Calculated properties

| compound | symmetry | system | method | calculated band-gap energy [eV] |
|---|---|---|---|---|
| Zr₂MoC₂ | P-6m2, no. 187 | cell parameters taken from Ti₂MoC₂ | hybrid DFT (HSE06) | 0.00 |